Calculated properties

With DFT-r2SCAN, we obtain for LaYIrO6 (P-31c, no. 163) an electron density of states mass of 1.4 m_e, an effective density of conduction states at 300 K of 4.1e+19 per cm³, a distance to the next conduction band of its spin of 0.17 eV, a hole mass of 4.2 m_e, a hole density of states mass of 3.6 m_e and an effective density of valence states at 300 K of 1.7e+20 per cm³.
Calculations on Rb3LaPm2S6 (C2/m, no. 12) with r²SCAN+rVV10 yield an electron density of states mass of 1.4 m_e, an effective density of conduction states at 300 K of 4.1e+19 per cm³, a distance to the next conduction band of 0.34 eV, a hole mass of 1.1 m_e, a hole density of states mass of 2.0 m_e and an effective density of valence states at 300 K of 7.3e+19 per cm³.